First-principles data

* (11-20) B8 barium oxide surface, slab thickness = 3.7 Å: HSEsol valence band maximum below the vacuum level 2.7 eV; vs experiment: BaO (Fm-3m): ionisation energy = 5 eV (photoemission threshold)
* orthorhombic lead(II) oxide (space group No. 62), ultrathin sheet, 2 layers thick: r2SCAN+rVV10 valence band maximum below the vacuum level 4.9 eV
* (001) orthorhombic Ge6 Ti2 V1 surface (space group No. 21), slab thickness = 6.7 Å: r2SCAN specific surface energy 1.6 J/m²
* 1T-chromium ditelluride, ultrathin sheet, 3 layers thick: LDA WF 5.3 eV
* orthorhombic Ca2 Ni4 P3 Zn1 (space group No. 21), Se(P) (5-fold site), 1 of 9 replaced: PBEsol ΔE_sub 0.3 eV
* Ni6AuIn3Sn2 (space group Pmm2), Si substituting for Sn (site 1 of 2), 1 in 4: r2SCAN lattice parameter along the a axis 4.255 Å, unit cell dimension b 5.168 Å, cell length c 8.975 Å, mean distance between the dopant and its 6 nearest neighbours 2.464 Å, relative change in mean atomic volume -2.164 %
* (0001) hexagonal Ag1 Au3 surface (space group No. 194), slab thickness = 7.2 Å: r2SCAN WF 5.2 eV
* (100) tetragonal Mg5 Sc3 surface (space group No. 139), slab thickness = 12.6 Å: r2SCAN specific surface energy 1.1 J/m²
* IrNi2Ge (space group P4/mmm): r2SCAN lattice parameter along the a axis 3.626 Å, cell length c 3.722 Å
* (100) tetragonal zirconium monosulfide surface (space group No. 129), slab thickness = 12.5 Å: HSE06 (remark: doubtful: it includes the strain energy of another functional's geometry) specific surface energy 1.2 J/m²
* PtAg3 (space group Pm-3m), Ni substituting for Ag, 1 in 24: HSE06 ΔE_sub 0.0 eV
* hexagonal Si3 Y5 (space group No. 193), Cd(Si), 1 of 18 replaced: HSE06 ΔE_sub 2.0 eV
* monoclinic Pt2 S3 Se1 (space group No. 10), ultrathin sheet, 2 layers thick: rMS-RPBEl valence band maximum below the vacuum level 5.4 eV
* trigonal Cu2 Mg3 Rh1 (space group No. 164), neutral Mg(Cu), 36-atom supercell: r2SCAN+D3(BJ)-ATM near-Fermi-level density of states (DOS, window half-width ≈ 0.4 eV) 0.391 states/eV per atom
* hexagonal Ga1 In2 Mg6 (space group No. 189): HSEsol+SOC calculated band gap Eg 0.0 eV
* hexagonal Hf1 Mn5 O6 (space group No. 174): r2SCAN+rVV10 (remark: not the ground state) near-Fermi-level density of states (DOS, window half-width ≈ 0.4 eV) 0.268 states/eV per atom, spin polarisation near the Fermi level -87.52 %, max. atomic spin moment ms 4.383 Bohr magnetons, energy of mixing ΔE_mix (reference states: HfO and MnO, both in space group P-62m) -114.9 meV/atom
* tetragonal La1 Mn2 O7 Sr2 (space group No. 107), neutral V(O) (site 4 of 5), 48-atom supercell: PBEsol near-Fermi-level density of states (DOS, window half-width ≈ 0.4 eV) 0.194 states/eV per atom, spin polarisation near the Fermi level 8.99 %, total spin moment per cell 29.32 Bohr magnetons, max. atomic spin moment ms 3.103 Bohr magnetons
* RuPt2Al4 (space group R-3m): PBEsol+DMFT long-time d-shell moment in the paramagnet (maximum over sites) 0.050 Bohr magnetons, maximum equal-time d-shell moment 1.370 Bohr magnetons, quasiparticle mass renormalization 1.053
* tetragonal B1 Co1 Rh2 Sc1 (space group No. 123), Mn(Rh), 1 of 12 replaced: r2SCAN ΔE_sub 1.1 eV
* tetragonal Ga1 Ge4 Rh3 Y2 (space group No. 115): HISS near-Fermi-level density of states (DOS, window half-width ≈ 0.4 eV) 0.346 states/eV per atom
* (0001) hexagonal iridium surface (space group No. 194), slab thickness = 6.6 Å: r2SCAN+SOC near-Fermi-level density of states (DOS, window half-width ≈ 0.2 eV) 1.564 states/eV per atom
* triclinic Ba4 Ca2 Pb1 S2 Se6 Sr1 (space group No. 1): PET-MAD-S 1.6 (machine-learned potential) E_f -2.2 eV atom⁻¹
* (11-20) rhombohedral K1 Lu1 O2 surface (space group No. 166), slab thickness = 5.0 Å: GAM (remark: doubtful: it includes the strain energy of another functional's geometry) specific surface energy 1.3 J/m²
* β-molybdenum digermanide: r2SCAN E_f -0.1 eV atom⁻¹